First-principles data

compound & symmetry & system & functional & remark & result \\
\hline
CsPbIrH6 & P3m1 & - & DFT-PBEsol & - & volume per atom 15 Å³/atom \\
B7 N4 P3 & #119 & at a pressure of 1.5 GPa & DFT-PBEsol & without LO-TO splitting & ω$_{max}$(Γ) 1063 cm^-1 \\
antiperovskite Mg$_3$NSb & - & - & DFT-r2SCAN & - & volume per atom 16 Å³/atom \\
Cd1 Se4 Zn3 & #115 & +1.5% (110) biaxial strain & DFT-r2SCAN & - & volume per atom 24 Å³/atom \\
Ca4BiSe2I & I4/mmm & - & PET-OMat-S (machine-learned potential) & - & elastic tensor component C$_{44}$ 17.49 GPa; Poisson's ratio from the Hill-averaged bulk and shear moduli 0.237; polycrystalline P-wave velocity 3.895 km s⁻¹; polycrystalline transverse sound velocity 2.286 km s⁻¹; elastic Debye temperature θ$_D$ 240.9 K \\
Li2 Rb2 S1 Se1 & #99 & - & PBEsol on HSE06 bands + SOC & - & direction-averaged μ$_e$ at 300 K 70.78 cm²/Vs; basal-plane component of the electron mobility tensor at 300 K 70.69 cm²/Vs; c-axis electron mobility at 300 K 70.96 cm²/Vs \\
Al1 Ga2 N2 P1 & #44 & - & DFT-r2SCAN & - & reciprocal of the direction-averaged inverse hole effective mass 0.445 m_0 \\
alpha-TiCu$_4$ & - & - & PET-OMat-S (machine-learned potential) & - & Voigt–Reuss–Hill shear modulus 47.70 GPa; aggregate Young's modulus Y (VRH) 128.2 GPa; elastic tensor component C$_{11}$ 176.2 GPa; elastic tensor component C$_{12}$ 105.9 GPa; elastic tensor component C$_{13}$ 124.1 GPa; elastic tensor component C$_{33}$ 170.1 GPa \\
O2 Rb1 Tl1 & #160 & - & PET-OMAD-S (machine-learned potential) & - & elastic tensor component C$_{44}$ 17.25 GPa; Poisson's ratio from the Hill-averaged bulk and shear moduli 0.348; polycrystalline P-wave velocity 3.710 km s⁻¹; polycrystalline transverse sound velocity 1.791 km s⁻¹; elastic Debye temperature θ$_D$ 234.3 K \\
Ge4 N8 Si1 Zr1 & #160 & - & DFT-PBEsol & - & static dielectric constant κ 22 \\
Pd1 Pt1 Sr4 & #2 & - & DFT-PBEsol & - & volume per atom 38 Å³/atom \\
FrRbAg2Te2 & P-3m1 & +2.25% shear strain between [11-20] and [1-100] & DFT-r2SCAN & without LO-TO splitting & ω$_{max}$(Γ) 129 cm^-1 \\